## monoclinic Ti$_{3}$Mn$_{5}$CaSr$_{7}$O$_{24}$ in Cm
r²SCAN+U results
saturation magnetization: 0.078 T

## tetragonal AlVZr$_{2}$ in P4/mmm
DFT-r2SCAN results
saturation magnetization: 0.29 T
spin polarization ratio at the Fermi level: -70 %

## rhombohedral PuEuN$_{2}$ in R-3m
DFT-r2SCAN results
saturation magnetization: 2.03 T
spin polarization ratio at the Fermi level: 100 %

## tetragonal ordered NiRh$_{2}$Ga$_{0.5}$Al$_{0.5}$ in P4/mmm
DFT-r2SCAN results
saturation magnetization: 0.46 T
spin polarization ratio at the Fermi level: -82 %

## monoclinic PuAgRbCl$_{5}$ in C2/c
r²SCAN+rVV10 results
saturation magnetization: 0.24 T

## monoclinic Co$_{4}$Hf$_{3}$As$_{4}$ in Pm
DFT-r2SCAN results
saturation magnetization: 0.24 T
spin polarization ratio at the Fermi level: -54 %

## FrCuPuS3 in Cmcm
r²SCAN+rVV10 results
saturation magnetization: 0.29 T

## triclinic V$_{2}$Mn$_{3}$Co$_{3}$O$_{16}$ in P1
r²SCAN+U results
saturation magnetization: 0.49 T

## trigonal Pu$_{2}$LiCs$_{3}$Br$_{9}$ in P-3m1
r²SCAN+U results
saturation magnetization: 0.23 T
spin polarization ratio at the Fermi level: 100 %

## Co7Ni9 in Pm-3m
DFT-r2SCAN results
saturation magnetization: 1.36 T
spin polarization ratio at the Fermi level: -71 %

## Sc3MgO in Pm
DFT-r2SCAN results
saturation magnetization: 0.032 T
spin polarization ratio at the Fermi level: 8 %

## trigonal MnNaCs$_{2}$I$_{6}$ in P-3m1
r²SCAN+U+rVV10 results
saturation magnetization: 0.12 T
spin polarization ratio at the Fermi level: 99 %

## trigonal Co$_{3}$MnTi$_{2}$ in P-3m1
DFT-r2SCAN results
saturation magnetization: 0.90 T
spin polarization ratio at the Fermi level: 66 %

## rhombohedral Ta$_{3}$NpNa$_{4}$N$_{8}$ in R-3m
DFT-r2SCAN results
saturation magnetization: 0.12 T
spin polarization ratio at the Fermi level: 100 %

## monoclinic AuSr$_{5}$P in P2$_{1}$/m
DFT-r2SCAN results
saturation magnetization: 0.016 T
spin polarization ratio at the Fermi level: 12 %

## orthorhombic FeCuRb$_{2}$Se$_{4}$ in Fddd
r²SCAN+rVV10 results
saturation magnetization: 0.16 T
spin polarization ratio at the Fermi level: 100 %

## NbCo in R-3m
DFT-r2SCAN results
saturation magnetization: 0.094 T
spin polarization ratio at the Fermi level: -4 %

## orthorhombic Pt$_{3}$Pd$_{3}$Ni$_{2}$ in Pmmm
DFT-r2SCAN results
saturation magnetization: 0.39 T
spin polarization ratio at the Fermi level: -38 %

## hexagonal Mn$_{12}$Sr$_{2}$P$_{7}$ in P-6
DFT-r2SCAN results
saturation magnetization: 0.080 T
spin polarization ratio at the Fermi level: 16 %

## monoclinic EuSrLiTeO$_{6}$ in Pc
DFT-r2SCAN results
saturation magnetization: 0.57 T

## monoclinic Fe$_{2}$OF$_{3}$ in C2
r²SCAN+U results
saturation magnetization: 0.17 T

## tetragonal PdRhNi in I4mm
DFT-r2SCAN results
saturation magnetization: 0.67 T
spin polarization ratio at the Fermi level: -61 %

## orthorhombic IrCoMnTa in Pmmm
DFT-r2SCAN results
saturation magnetization: 1.16 T
spin polarization ratio at the Fermi level: 69 %

## cubic UGdBa$_{2}$O$_{6}$ in Fm-3m
r²SCAN+U results
saturation magnetization: 0.55 T